Computed values

Task: estimate the TASK on r²SCAN geometries result for heavily molybdenum-doped SnO₂ (P42/mnm) with 2.08% tin-site substitution (5.7×10²⁰ cm⁻³) (neutral dopants arranged periodically, fixed undoped r2SCAN cell, without spin-orbit interaction) (remark: not checked against measurements).
Answer: mean energy of the second-lowest minority-spin Mo d level in the conduction band (above the valence band edge) 5.09 eV, bottom of the second-lowest minority-spin Mo d level in the conduction band (above the valence band edge) 4.96 eV, top of the second-lowest minority-spin Mo d level in the conduction band (above the valence band edge) 5.23 eV, filling of the second-lowest minority-spin Mo d level in the conduction band 0.0 % and share on Mo of the second-lowest minority-spin Mo d level in the conduction band 53 %